RPBE//r2SCAN+rVV10 predicts that the etch step *RuO + *F → RuOF(g) (the Ru is an adatom, and takes F from the terrace) on Ru(0001) with 8.9 F per nm² on its terrace (1.01 nm² cell) (remark: not checked against measurements; a structure isn't fully relaxed; its electronic state is in doubt; the initial surface has a lower form) has a ΔE_r for forming the adsorbed products, before they desorb of -1.64 eV.